Within r²SCAN, the (103) surface of Co4Ga3Ge (space group P4/mmm) is found to have a surface energy of 1.50 J/m^2. Within r²SCAN, a (103)-oriented tetragonal Fe5 Ni4 surface (space group I4/mmm, no. 139) is found to have a surface energy of 2.57 J/m^2. a (001)-oriented tetragonal Bi1 N1 Nd2 surface (space group P4/nmm, no. 129) was studied in r2SCAN+rVV10, where its surface energy equals 0.48 J/m^2. a (201)-oriented tetragonal As1 Cr1 Fe1 O3 Sr2 surface (space group P4/nmm, no. 129) was studied in r²SCAN (remark: perhaps lowered by a distortion), where its surface energy equals 1.13 J/m^2. a (10-10)-oriented ζ-Cu10Sn3 surface (space group P63/m, no. 176) was studied in r²SCAN, where its surface energy equals 1.04 J/m^2. Within r²SCAN, a (331)-oriented cubic Li1 Pd6 Pt1 surface (space group Fm-3m, no. 225) is found to have a surface energy of 1.75 J/m^2. The (201) surface of Y4Se3S (space group Cmmm) was studied in r²SCAN, where its surface energy equals 0.59 J/m^2. Within r2SCAN+rVV10, a (110)-oriented tetragonal Be1 Cu2 Ge1 Te4 surface (space group I-4, no. 82) (remark: may be polar) is found to have a surface energy of 0.60 J/m^2.